Calculated properties

gaseous RuH(CO), name: carbonylhydridoruthenium | G0W0@ωB97X-D3(BJ)//ωB97X-D3(BJ) (remark: not checked against measurements) | BE of occupied level 7 (levels counted from the highest, degeneracies grouped) 11.3 eV | BE of occupied level 8 (levels counted from the highest, degeneracies grouped) 14.9 eV | BE of occupied level 9 (levels counted from the highest, degeneracies grouped) 14.9 eV | BE of occupied level 10 (levels counted from the highest, degeneracies grouped) 18.1 eV | BE of occupied level 11 (levels counted from the highest, degeneracies grouped) 33.5 eV
Ni3Si (Pm-3m), Ir on Ni's site, rich limits set by the pure elements or spontaneous vacancies, ignoring other compounds | optB86b-vdW on r²SCAN geometries (remark: not checked against measurements) | heat of solution of bulk iridium at the Ni-rich limit 0.44 eV | heat of solution of bulk iridium at the Si-rich limit -0.16 eV
(100) germanium substrate, originally bare with buckled dimers in a p(2×2) pattern, that has taken up 3.1 × 10¹⁴ F atoms cm⁻², recoil ejection of F from the surface, outermost F atom with 1 F-Ge bond to the surface, recoil along the outward surface normal, 1.28 nm² cell, 0 K | PBEsol on r²SCAN geometries (remark: the same calculation in r2SCAN missed its lab check on differences between elements' cohesive energies) | vertical dissociation energy for removing a neutral fluorine atom at fixed geometry 5.10 eV
Hf0.25Zr0.75O2:Mg (Pca2₁, 3.12% cation-site substitution, 1.56% of O sites vacant for charge balance), σ = 0, one Zr24Hf7MgO63 SQS supercell, coherent polarization reversal with polar/spacer layer exchange | DFT (r2SCAN) (remark: the same calculation in r2SCAN+rVV10 missed its lab check; real films switch at far lower fields) | intrinsic coercive field from max. dE/dP along the path, forward switching 10.1 MV/cm | intrinsic coercive field from the maximum slope of the switching path, backward 8.4 MV/cm
O-deficient site (V_O) with 2 H added, close to the a-La2O3/a-HfO2 interface, depth in a-HfO2 = 0.5 Å, relative to interface 1 | HISS (remark: one site in one model; the passivant doesn't stay bonded at the defect; includes a wider rearrangement of the stack; its depth differs with its charge; the same calculation in HSE06 missed its lab check) | trap energy ET − EV for the +4/+2 transition, with respect to the a-La2O3 valence band 2.77 eV
adsorbed TiI4 on Al-terminated Al3Ti(110) carrying 17.9 pre-adsorbed Ti per nm², in-plane cell area 1.4 nm² | optB88-vdW//rev-vdW-DF2 (remark: the same calculation in rev-vdW-DF2 missed its lab check on clean surfaces; the program warned about an electronic state; it may split as it lands) | ΔE_ads (negative for stable adsorption) -7.04 eV | adsorption energy penalty vs. the clean surface (positive = weaker binding) -4.62 eV
surface reaction SiH2Cl2_ad → SiHCl2_ad + H_ad on Si-terminated TaSi2(10-12) in the presence of 7.9 coadsorbed Br per nm², in-plane cell area 1.53 nm² | harmonic transition-state theory on optB88-vdW//rev-vdW-DF2 (remark: the same calculation in rev-vdW-DF2 missed its lab check on clean surfaces' barriers; the surface itself rearranges; the layer rearranges into a higher form than its reference, and a lower one may exist; the layer has a lower arrangement that the search missed; may include a further rebuilding of the surface; the barrier may be far too high, as the top wasn't joined to the reactant; no saddle, as the path falls straight to the products) | log10 of the reverse rate coefficient in s⁻¹ per surface site at 300 °C, for unit coverages of the reacting species 1.8
the gas-phase ligand exchange Ni(Me-amd)2 + BH3 → NiH(Me-amd) + BH2N(C(CH3)(NCH3))(CH3), Me-amd: N,N'-dimethylacetamidinate | PBE0-D3(BJ)//ωB97X-D3(BJ) (remark: not checked against measurements; spin-contaminated) | 298 K enthalpy of the transition structure for elementary step 2 of 2 on the singlet PES relative to infinitely separated reactants -99.6 kJ/mol
bare Mo(110), intact adsorbed BH3, coverage 0.89 per nm² | r²SCAN on r²SCAN+rVV10 geometries | adsorbate-modified work function 4.56 eV
tungsten disilicide (I4/mmm), F trapped at a vacancy of W, F in 1-fold Si coordination | DFT (r2SCAN) | QTAIM atomic charge q(F) -0.94 e | fluorine atomic volume V from Bader partitioning 9.9 Å3
freestanding 1T-PtSe2 monolayer with one In adatom | dielectric-dependent range-separated hybrid r²SCAN (remark: a charge is only barely stable; such values missed their lab check) | (-/0) CTL above the VBM 2.37 eV | (-/0) CTL below the CBM 0.10 eV | ε(0/-1) vs. vacuum -4.07 eV
AlMo3 (Pm-3n), Cr3Si-type, uniaxial tension along [100], other stress components relaxed | DFT (r2SCAN) (remark: not checked against measurements; approximate; only a few wavevectors were tested) | σ_true at first loss of stability (by phonon softening) 38.8 GPa | relative elongation ΔL/L0 at the first loss of stability 18.5 %
2H-WSe2 (P63/mmc) with Sb on 2.08% of the Se sites (6.7×10²⁰ cm⁻³), bulk layered crystal, periodic array of neutral dopants, at the undoped r2SCAN+rVV10 lattice, no spin-orbit coupling | TASK on r²SCAN+rVV10 geometries (remark: the same calculation in HSE06 missed its lab check) | computed energy gap change due to doping, between the band edges of host character -0.052 eV
the reaction HCHO* → HCO* + H* on Ru(0001) precovered with 1.3 cod per nm², 1.59 nm² cell, cod: 1,5-cyclooctadiene | RPBE//rev-vdW-DF2 | barrier height from the adsorbed reactant to the transition state 0.20 eV | Ea of the reverse step, with the products adsorbed apart as the reference 0.53 eV
bare In0.5Ga0.5As(110) surface, intact adsorbed EtSH, 0.69 nm⁻² coverage | r²SCAN on r²SCAN+rVV10 geometries (remark: the alloy is an ordered stand-in) | vacuum level with the adsorbate relative to that of the adsorbate-free surface -0.50 eV
interstitial H in amorphous In-Si-Zn oxide (In:Si:Zn = 3:1:2), 145-atom sample no. 6 | HSE06 (relaxed in HSE06) (remark: a learned potential made the glass; the activation energy is too high, to judge by measurements on In-Ga-Zn oxides) | migration energy for long-range transport measured from the global-minimum site, charge state +1 1.15 eV